Calculated properties

| Compound | Space group | System | Method | Remark | Result |
|---|---|---|---|---|---|
| KAuSe2 | P4/mbm | -1% biaxial strain in the (100) plane | HISS | - | calculated band gap 2.11 eV |
| Re2S2TeSe | Imm2 | - | MACE-MPA-0 (machine-learned potential) | - | volume 20.6 Å³ per atom |
| CaMg5P4 | P-3m1 | - | rSCAN | - | formation energy -0.97 eV per atom |
| YPd₂In | P6₃/mmc, #194 | pressurized to 9 GPa | HSE06 | - | density of states within about 0.2 eV of the Fermi level 0.511 states/eV per atom |
| Y₂ScInN₄ | Cmmm, #65 | under biaxial strain of -1.2% in the (001) plane | r2SCAN | doubtful | static dielectric constant 78.0 |
| Ta₂Nb₂Pt | Cm, #8 | - | PBEsol | - | bulk modulus 218 GPa |
| CrSi₂ | Fddd, #70 | under biaxial strain of +1% in the (001) plane | GAM | - | energy relative to the unstrained cell 3.350 meV/atom; mean in-plane stress, positive in tension 5.665 GPa |
| MgLi₂SnTe₄ | I4̄, #82 | pressurized to 1 GPa | HSE06 | - | calculated smallest direct gap 2.240 eV |
| ScY₂Ga₂N₅ | R3m, #160 | - | r2SCAN | without LO-TO splitting | highest zone-center phonon frequency 696 cm⁻¹ |
| GeAlGaO₄ | Cc, #9 | - | PBEsol | - | bulk modulus 47 GPa |
| CaScCu₂Si₂ | P3̄m1, #164 | - | SevenNet-0 (machine-learned potential) | - | formation energy -0.56 eV per atom |
| CsKPdH2 | R3m | - | PBEsol | - | elastic constant C13 7.96 GPa; elastic constant C33 25.93 GPa; elastic constant C44 4.83 GPa; Poisson's ratio (Hill average) 0.348; longitudinal speed of sound in a polycrystal 2.432 km/s; transverse speed of sound in a polycrystal 1.175 km/s |
| stannite Ag2CdGeSe4 | I-42m | - | PET-MAD-S 1.6 (machine-learned potential) | - | lowest optical phonon at the zone centre (negative if imaginary) 28.04 cm⁻¹ |
| marcasite-type RuN₂ | - | +3% [001] uniaxial strain | r²SCAN-L | - | volume 9.3 Å³ per atom |
| Hf3ScTa4Ga4 | I4mm | - | WC | doubtful: it includes the strain energy of another functional's geometry | formation energy -0.34 eV per atom |
| Ta₂WMoC₄ | Pmm2, #25 | constrained to the Ta₂WMoN₄ lattice | LDA | - | density of states within about 0.2 eV of the Fermi level 0.532 states/eV per atom |